Simulation summary

Crystal	Space group	System	Theory	Shear modulus [GPa]	Young's modulus of elasticity [GPa]
CsInO2	R-3m	-	r²SCAN+rVV10	48	125
Al2PtNi	Fm-3m	-	PBE	46.4	128
AgEuP	P63/mmc	-	r2SCAN	39	97
CrW2B6	Cmcm	-	r2SCAN	253.3	595
rubidium germanium tribromide	P4/mbm	-	r²SCAN+rVV10	14	35
Al2Ga4LuYb	P4/mmm	-	r2SCAN	62.2	147
Zr2BSe	R-3m	spin-paired calculation	r2SCAN	94	229
K2ZnO2	Ibam	-	r²SCAN+rVV10	15	42
Au2IrGd6	P-62m	-	r2SCAN	16	43
Ti4Be3Si3	P21/m	-	r2SCAN	84	211
OsLiB	Fddd	-	r2SCAN	40	112
Re4AsP3	R3	-	r2SCAN	66	178
Ga2Zn2PtGd	Cmcm	-	r²SCAN+rVV10	47.9	124
Pd6Ga2Ge	P-62m	-	PBE	28	79
Ta5V7B8	Amm2	-	r2SCAN	204	489
Al4CuBaGe2	P4/mmm	-	r2SCAN	40	99